formula, symmetry, theory, result
CuMn2Fe3(PO4)6, P1, r2SCAN+U, average partial charge on copper by Bader partitioning 1.56 e; average partial charge on manganese by Bader partitioning 1.94 e; average partial charge on iron by Bader partitioning 2.04 e; average partial charge on phosphorus by Bader partitioning 3.90 e; average partial charge on oxygen by Bader partitioning -1.46 e
Ca2PtIn6, "P-3m1, trigonal", r²SCAN, ωp 4.73 eV; Fermi velocity vF (rms) 7.09 ×10⁵ m/s; interconnect figure of merit ρλ 16.3 ×10⁻¹⁶ Ω m²; plasma frequency along the direction where it is lowest 4.54 eV; largest principal value of ωp 4.82 eV; electrical resistivity times electron mean free path (ρ·λ) for transport along the best axis 15.9 ×10⁻¹⁶ Ω m²
Y5Ir4Zn, "P4/mmm, tetragonal", r²SCAN, Im ε_inter at ħω = 3 eV 8.5; Im ε_inter at ħω = 5 eV 12
C8H13ClN4O3, C2, r2SCAN+rVV10, me* (11° from [100]) 10 m_0; effective mass of electrons along the crystallographic b axis 39 m_0